{"formula": "Zn3C", "sg": "R-3m", "xc": "LDA (VWN)", "density of states within about 0.2 eV of the Fermi energy [states/eV per atom]": 0.323, "mean Fermi speed [10⁵ m/s]": 8.264}
{"formula": "cesium gold copper arsenide Cs4AuCuAs2", "sg": "C2/m", "xc": "EV93", "calculated minimum vertical band gap [eV]": 1.305}
{"formula": "AlNbO4 (aluminum niobate)", "sg": "Pnc2", "case": "uniaxial ε_[100] = +2.4%, ε_⊥ = 0", "xc": "SevenNet-0 (machine-learned potential)", "lowest Γ-point phonon frequency excluding acoustic modes (imaginary reported as negative) [1/cm]": 103.8}
{"formula": "titanium zirconium silicide TiZr2Si2", "sg": "P4/mbm", "xc": "r²SCAN", "density [g/cm^3]": 5.380, "⟨d_NN⟩ [angstrom]": 2.598, "lattice parameter a [angstrom]": 6.866, "lattice constant c [angstrom]": 3.752, "mean Zr-site bond distance (CN = 6) [angstrom]": 2.770}
{"formula": "SnSe2O6", "sg": "P21/c", "case": "ε_biax = +2.4% in the (100) plane", "xc": "r²SCAN", "average volume per atom [Å³ per atom]": 15.5}
{"formula": "Cs6Ag3AuI2", "sg": "I4mm", "xc": "GGA-PBEsol", "B_0 [GPa]": 11}
{"formula": "YRuIr", "sg": "Imma", "xc": "HSE", "lowest Γ-point phonon frequency excluding acoustic modes (imaginary reported as negative) [1/cm]": 33.38}
{"formula": "Li2AgZn", "sg": "P4/mmm", "case": "at 6 GPa", "xc": "GGA-PBEsol", "lowest Γ-point phonon frequency excluding acoustic modes (imaginary reported as negative) [1/cm]": 120.8}
{"formula": "ZrMoSe2Te2", "sg": "P-6m2", "xc": "HSE", "remark": "doubtful: it includes the strain energy of another functional's geometry", "ΔH_f [eV/atom]": -0.63}
{"formula": "CoAlSi", "sg": "P21/m", "xc": "AM05", "ΔH_f [eV/atom]": -0.51}
{"formula": "Zr-Ni-Cu compound ZrNi2Cu", "sg": "I-4m2", "xc": "EAM (force field)", "second-order elastic constant C44 [GPa]": 53.47, "Voigt-Reuss-Hill Poisson ratio ν_VRH": 0.390, "polycrystalline longitudinal elastic wave velocity v_l [km s⁻¹]": 4.320, "transverse wave speed c_T in a polycrystalline solid [km s⁻¹]": 1.838, "elastic-constant Debye temperature T_D [K]": 262.4}
{"formula": "HfTiS2Se2", "sg": "C2/m", "xc": "optB88-vdW", "density of states within about 0.2 eV of the Fermi energy [states/eV per atom]": 0.098}
{"formula": "K4IClBr2", "sg": "I-4", "xc": "PET-OMat-S (machine-learned potential)", "lowest Γ-point phonon frequency excluding acoustic modes (imaginary reported as negative) [1/cm]": 35.54}
{"formula": "Ta-Ti-Rh-Al compound TaTiRh4Al6", "sg": "I4/mmm", "xc": "GGA-PBEsol", "average volume per atom [Å³ per atom]": 14.1}
{"formula": "In3N2P", "sg": "P31m", "xc": "r²SCANh", "calculated E_gap [eV]": 0.19}
{"formula": "Sr2BiBr2", "sg": "I4/mmm", "xc": "GGA-PBEsol", "remark": "doubtful", "density of states within about 0.2 eV of the Fermi energy [states/eV per atom]": 0.519}
{"formula": "magnesium tantalum oxide Mg2TaO3", "sg": "P-3m1", "xc": "vdW-DF-cx+U", "density of states within about 0.4 eV of the Fermi energy [states/eV per atom]": 0.136}
{"formula": "Pt-Pd-Li compound Pt2Pd3Li", "sg": "P4/mmm", "xc": "vdW-DF2", "density of states within about 0.4 eV of the Fermi energy [states/eV per atom]": 1.371}
{"formula": "Ba4Pb3O10", "sg": "I4/mmm", "xc": "LAK", "calculated E_gap [eV]": 0.16}
{"formula": "Si4GeSn3", "sg": "R3m", "xc": "r²SCAN+SOC", "remark": "doubtful: it includes the strain energy of another functional's geometry", "ΔH_f [eV/atom]": 0.18}
{"formula": "Cs2Li2SSe", "sg": "P4mm", "xc": "r²SCAN", "average volume per atom [Å³ per atom]": 27.6}
{"formula": "Sc2ZnSiO6", "sg": "R3", "xc": "LDA+U", "electron effective mass m* [m0]": 1.93}
{"formula": "AlSbF6", "sg": "C2/m", "xc": "SevenNet-0 (machine-learned potential)", "lowest Γ-point phonon frequency excluding acoustic modes (imaginary reported as negative) [1/cm]": -46.56}
{"formula": "MoN2 (molybdenum dinitride)", "sg": "P-6m2", "case": "+2.25% equibiaxial strain in (0001), other strain components zero", "xc": "r²SCAN", "calculated E_gap [eV]": 0.87}
{"formula": "Ag-Cu-Al compound AgCuAl2", "sg": "R3m", "xc": "r²SCAN", "c-axis resistivity–mean free path product [10⁻¹⁶ Ω m²]": 11.36}
{"formula": "VGeS4", "sg": "I41md", "xc": "LDA", "average volume per atom [Å³ per atom]": 18.0}
{"formula": "Pt-Ni-Ga compound PtNiGa", "sg": "P63/mmc", "xc": "rev-vdW-DF2", "remark": "doubtful: the average over energy may be far from the value at the Fermi level itself, and can even change the other way", "density of states within about 0.2 eV of the Fermi energy [states/eV per atom]": 0.389}
{"formula": "scandium copper indium silicide Sc3CuIn3Si2", "sg": "P-62m", "xc": "GGA-PBEsol", "second-order elastic constant C33 [GPa]": 139.2, "second-order elastic constant C44 [GPa]": 58.46, "Voigt-Reuss-Hill Poisson ratio ν_VRH": 0.285, "polycrystalline longitudinal elastic wave velocity v_l [km s⁻¹]": 5.069, "transverse wave speed c_T in a polycrystalline solid [km s⁻¹]": 2.777, "elastic-constant Debye temperature T_D [K]": 347.4}
{"formula": "PtS2O8", "sg": "C2/m", "xc": "r²SCAN+D3(BJ)", "remark": "doubtful: it relaxed to a cell whose proportions differ from the given one's by over 8%", "electron effective mass m* [m0]": 2.34}
{"formula": "AlP (aluminum phosphide)", "sg": "P42/mnm", "case": "+3% equibiaxial strain in (100), other strain components zero", "observed": "unstrained AlP (zincblende, F-43m): static permittivity 9.8 (298 K)", "xc": "LDA", "ε_s": 10.7}
{"formula": "BaBePH", "sg": "P3m1", "xc": "MACE-MPA-0 (machine-learned potential)", "lowest Γ-point phonon frequency excluding acoustic modes (imaginary reported as negative) [1/cm]": 158.8}
{"formula": "TiSe2 (titanium diselenide)", "sg": "R-3m", "xc": "HSE", "density of states within about 0.2 eV of the Fermi energy [states/eV per atom]": 0.103}